Calculated properties

formula & system & functional & remark & fragment rise at 13.3 fs [Å] & fragment rise at 26.8 fs [Å] & fragment rise at 43.3 fs [Å] & fragment rise at 58.3 fs [Å] & fragment rise at 77.8 fs [Å] & fragment rise at 97.3 fs [Å] \\
\hline
aminated monoclinic HfO2(001), with 3.8 bridging NH2 and 3.8 bridging OH per nm², then modified (NH2 replaced by Cl: 0.9 per nm²) & recoil ejection of HfCl from the surface, HfCl given 17.14 eV along the outward surface normal as one unit, bound by 5 Hf-O bonds, Hf 2.54 Å beneath the top atom, 1.06 nm² cell, T = 0 K, one MD run, leaving fragment counted as the kicked atoms and any ligands that stayed on them, without those that detached & r2SCAN molecular dynamics & may be off, as the trajectory didn't conserve energy well & 0.51 & 1.00 & 1.55 & 2.00 & 2.53 & 3.00 \\